DFT results

PtCo2Cu3 (P-6m2) was studied in DFT-r2SCAN, where its min. optical phonon freq. at Γ (imag. as negative) equals 43.41 1/cm.